optB88-vdW//rev-vdW-DF2 predicts that the reaction Ru(chd)(CO)3* → Ru(cyclo[CH2CHCHCHCHCH])(CO)3* + H* on Ru(10-15) precovered with 5.9 NH per nm² (1.69 nm² cell, chd: 1,3-cyclohexadiene) (remark: the same calculation in rev-vdW-DF2 missed its lab check on clean surfaces' barriers; the layer rearranges into a higher form than its reference, and a lower one may exist; an adsorbed state may be short-lived; the search may have missed a lower arrangement of the layer; DFT didn't follow the whole path) has an activation energy from the adsorbed reactant of 1.38 eV.
optB88-vdW//rev-vdW-DF2 gives the reaction Ru(tmm)(CO)3* → Ru(CO)3* + tmm* on Al-terminated RuAl(100) precovered with 14.9 Al per nm² (1.61 nm² cell, tmm: trimethylenemethane) (remark: the same calculation in rev-vdW-DF2 missed its lab check on clean surfaces' barriers; the surface itself rearranges; an adsorbed state may be short-lived; the barrier may be far too high, as the path may not begin at the reactant's lowest pose; the layer is metastable; the path may rise further; only an estimate, as no saddle converged) an activation energy from the adsorbed reactant of 0.74 eV.
RPBE//rev-vdW-DF2 gives the reaction Co(cyclo[CCHCHCHCH])(CO)2* → Co(CO)2* + cyclo[CCHCHCHCH]* on Co/Si-terminated CoSi2(110) an activation energy from the adsorbed reactant of 0.59 eV.
r2SCAN+rVV10//rev-vdW-DF2 predicts that the elementary step CHCCHCHCCH2C* + * → CHCCHCHC* + CH2C* on Ir(100) (remark: the same calculation in rev-vdW-DF2 missed its lab check) has an activation energy from the adsorbed reactant of 1.24 eV.
optB88-vdW//rev-vdW-DF2 predicts that the reaction Ti(CH3)Cl2* → TiCl2* + CH3* on N/Ti-terminated TiN(100) (remark: the same calculation in rev-vdW-DF2 missed its lab check) has an activation energy from the adsorbed reactant of 1.18 eV.
rev-vdW-DF2 gives the reaction cyclo[C(CHCH2)CHCHCHCH]* → cyclo[C(CCH2)CHCHCHCH]* + H* on Ru/Si-terminated CsCl-type RuSi(110) precovered with 14.4 Si per nm² (in-plane cell area 0.97 nm²) (remark: this method missed its lab check on clean surfaces' barriers; the surface itself rearranges; the layer rearranges into a higher form than its reference, and a lower one may exist; the barrier may be too high, as the path starts above the reactants' lowest state) an activation energy from the adsorbed reactant of 1.65 eV.
optB88-vdW//rev-vdW-DF2 gives the reaction CHCHCHCHCH* → CHCHCH* + C2H2* on Al-terminated NiAl(100) (remark: the same calculation in rev-vdW-DF2 missed its lab check) an activation energy from the adsorbed reactant of 0.66 eV.
optB88-vdW//rev-vdW-DF2 gives the elementary step CH3C(C)CH2* → CH2C(C)CH2* + H* on D0₂₃-type ZrAl3(110) with Al termination (remark: the same calculation in rev-vdW-DF2 missed its lab check) an activation energy from the adsorbed reactant of 1.16 eV.
optB88-vdW//rev-vdW-DF2 gives the reaction MoOCl4* → MoCl4* + O* on Si-terminated Mo3Si(110) precovered with 17.7 Mo per nm² (1.35 nm² cell) (remark: the same calculation in rev-vdW-DF2 missed its lab check on clean surfaces' barriers; an adsorbed state may be short-lived; it may split as it lands; the saddle has no imaginary mode on a rigid slab; a reactant or product has no intact minimum) an activation energy from the adsorbed reactant of 0.18 eV.
rev-vdW-DF2 gives the dissociation of surface-bound SiI2N(C(CH3)(NCH3))(CH3) into surface-bound N,N'-dimethylacetamidinate (Me-amd) and SiI2 on Ni/Si-terminated NiSi(010) (axes b < a < c) (Me-amd: N,N'-dimethylacetamidinate) (remark: this method missed its lab check) an activation energy from the adsorbed reactant of 1.03 eV.
rev-vdW-DF2 predicts that the reaction AlH3(N(CH3)3)* → AlH2(N(CH3)3)* + H* on Al-terminated Al3Ta(110) precovered with 5.7 I per nm² (in-plane cell area 1.4 nm²) (remark: this method missed its lab check on clean surfaces' barriers; the layer rearranges into a higher form than its reference, and a lower one may exist; an adsorbed state may be short-lived) has an activation energy from the adsorbed reactant of 0.35 eV.
optB88-vdW//rev-vdW-DF2 gives the reaction Ni(CH2CHCH2)(Cp)* → Ni(CH2CHCH2)* + (Cp)* on Ni-terminated δ-Ni2Si(100) (axes b < a < c) precovered with 4.8 I per nm² (1.05 nm² cell) (remark: the same calculation in rev-vdW-DF2 missed its lab check on clean surfaces' barriers; the layer rearranges into a higher form than its reference, and a lower one may exist) an activation energy from the adsorbed reactant of 1.12 eV and a TS energy vs. gas-phase reactant of 0.07 eV.
r2SCAN+rVV10//rev-vdW-DF2 predicts that the reaction Ti(CH2)* → Ti* + CH2* on Si/Ti-terminated C54-TiSi2(131) (axes a < b < c) (remark: the same calculation in rev-vdW-DF2 missed its lab check) has an activation energy from the adsorbed reactant of 0.62 eV.
RPBE//rev-vdW-DF2 predicts that Mo(C6H6)* dissociation into Mo* and C6H6* on O-precovered Mo(321) (16.2 O/nm²) (in-plane cell area 1.11 nm²) (remark: an adsorbed state may be short-lived; the surface itself rearranges; the layer rearranges into a higher form than its reference, and a lower one may exist; a lower path may have been missed; only an estimate, as no saddle converged; the top lies below the separated reactants or products) has an activation energy from the adsorbed reactant of 1.40 eV.
rev-vdW-DF2 gives the transfer of one iodine atom from adsorbed Al(acac)I2 to the Al/Ir-terminated IrAl(110) surface to form adsorbed Al(acac)I (acac: acetylacetonate) (remark: this method missed its lab check) an activation energy from the adsorbed reactant of 0.09 eV and a TS energy vs. gas-phase reactant of -2.37 eV.
rev-vdW-DF2 predicts that the surface dissociation step Hf(NH3)F3* + * → Hf(NH2)F3* + H* on Hf/N-terminated HfN(100) (remark: this method missed its lab check; the barrier may be too low, as DFT didn't follow the whole path) has an activation energy from the adsorbed reactant of 0.11 eV.
r2SCAN+rVV10//rev-vdW-DF2 predicts that the MoSi2(110) surface step CHNH2(a) → CNH2(a) + H(a) (tetragonal phase, Mo/Si-terminated) (remark: the same calculation in rev-vdW-DF2 missed its lab check) has an activation energy from the adsorbed reactant of 0.45 eV.
RPBE//rev-vdW-DF2 predicts that the reaction Al(N(CH3)2)(EtCp)* → Al(EtCp)* + N(CH3)2* on Al-terminated Ni2Al3(10-11) has an activation energy from the adsorbed reactant of 0.61 eV.
optB88-vdW//rev-vdW-DF2 gives the breakup of surface-bound SiClI2 into an adsorbed SiI2 fragment and one chlorine adatom on the scandium/silicon-terminated (010) face of ScSi (c the shortest axis, b the longest) (remark: the same calculation in rev-vdW-DF2 missed its lab check; a reactant or product has no intact minimum; further bonds break past the saddle) an activation energy from the adsorbed reactant of 0.39 eV.
rev-vdW-DF2 predicts that H2(ads) → 2 H(ads) on Al/Rh-terminated RhAl(110), I precoverage 4.9 nm⁻² (in-plane cell area 1.01 nm²) (remark: this method missed its lab check on clean surfaces' barriers) has an activation energy from the adsorbed reactant of 0.04 eV, an activation energy of the reverse reaction from the separately adsorbed products of 0.54 eV, a TS energy vs. gas-phase reactant of -0.11 eV and a ΔE_a,app (covered − clean), with gas-phase reference states of 0.40 eV.
RPBE//rev-vdW-DF2 gives the reaction Al(N(CH3)2)2(Cp)* → Al(N(CH3)2)(Cp)* + N(CH3)2* on Al/Cu-terminated θ-CuAl2(101) (remark: the surface itself rearranges) an activation energy from the adsorbed reactant of 0.31 eV.
r2SCAN+rVV10//rev-vdW-DF2 gives cyclo[CH2CH2CHCHCH2CHCHCH]* + * → cyclo[CH2CHCHCH2CHCHCHCH]* + H* over Rh(100) (remark: the same calculation in rev-vdW-DF2 missed its lab check) an activation energy from the adsorbed reactant of 0.20 eV.
RPBE//rev-vdW-DF2 predicts that CH3 loss from Si(CH3)2(OC(CF3)(CHC(CF3)(O)))* to give Si(CH3)(OC(CF3)(CHC(CF3)(O)))* and CH3* on Cu(111) has an activation energy from the adsorbed reactant of 1.19 eV.
RPBE//rev-vdW-DF2 predicts that I loss from cyclo[CH(SiI2)CHCHCHCH]* to the surface, giving cyclo[CH(SiI)CHCHCHCH]* + I*, on Si/Ti-terminated Ti5Si3(0001) (remark: the surface itself rearranges; the program warned about an electronic state) has an activation energy from the adsorbed reactant of 0.55 eV.
rev-vdW-DF2 predicts that the surface reaction Si2H6(ads) → 2 SiH3(ads) on Si-terminated NbSi2(10-12) with 3.9 N(CH3)2 per nm² coadsorbed (in-plane cell area 1.53 nm²) (remark: this method missed its lab check on clean surfaces' barriers; the layer rearranges into a higher form than its reference, and a lower one may exist; an adsorbed state may be short-lived; an earlier saddle may be higher) has an activation energy from the adsorbed reactant of 0.15 eV.
rev-vdW-DF2 gives dissociation of adsorbed HI into adsorbed H and I on Si-terminated ZrSi2(021), lattice axes ordered c < a < b (remark: this method missed its lab check; the saddle is mainly another motion than the bond's breaking) an activation energy from the adsorbed reactant of 0.15 eV and a TS energy vs. gas-phase reactant of -0.34 eV.
rev-vdW-DF2 gives the reaction Ti(CH3)Cl3* → Ti(CH3)Cl2* + Cl* on Al-terminated Al3Ti(110) (remark: this method missed its lab check) an activation energy from the adsorbed reactant of 0.56 eV and a TS energy vs. gas-phase reactant of -1.69 eV.
rev-vdW-DF2 predicts that SiClI* → SiCl* + I* on Si-terminated HfSi(210) (b < c < a) (remark: this method missed its lab check) has an activation energy from the adsorbed reactant of 0.12 eV.
RPBE//rev-vdW-DF2 gives the reaction Mo(NH3)(PF3)4* → Mo(NH3)(PF3)3* + PF3* on Mo/N-terminated β-Mo2N(001) (remark: only an estimate, as no saddle converged) an activation energy from the adsorbed reactant of 0.62 eV.
r2SCAN+rVV10//rev-vdW-DF2 gives the reaction SiHCl3* → SiCl3* + H* on Si-terminated TaSi2(10-12) precovered with 3.9 N(CH3)2 per nm² (1.53 nm² cell) (remark: the same calculation in rev-vdW-DF2 missed its lab check on clean surfaces' barriers; the barrier may be too low, as DFT didn't follow the whole path) an activation energy from the adsorbed reactant of 1.33 eV and a TS energy vs. gas-phase reactant of 0.98 eV.
rev-vdW-DF2 predicts that surface Co(CO)3(NO) splitting into Co(CO)3 and NO, all adsorbed, on Al/Co-terminated CoAl(110) precovered with 4.4 CO per nm² (in-plane cell area 0.91 nm²) (remark: this method missed its lab check on clean surfaces' barriers; the saddle has no imaginary mode on a rigid slab) has an activation energy from the adsorbed reactant of 0.33 eV and a TS energy vs. gas-phase reactant of -2.29 eV.
optB88-vdW//rev-vdW-DF2 gives the reaction Si2H6* → 2 SiH3* on Si-terminated tetragonal WSi2(112) precovered with 9.6 CO per nm² (in-plane cell area 1.24 nm²) (remark: the same calculation in rev-vdW-DF2 missed its lab check on clean surfaces' barriers; the surface itself rearranges; the layer rearranges into a lower form than its reference; an adsorbed state may be short-lived; the layer has a lower arrangement that the search missed; the saddle has no imaginary mode on a rigid slab; counts from the reactant's rearranged layer; the top may be too high, as its layer is in a higher form than the reactant's; the search may have missed a lower arrangement of the layer; may include a further rebuilding of the surface; the layer is metastable; DFT didn't follow the whole path) an activation energy from the adsorbed reactant of 1.58 eV.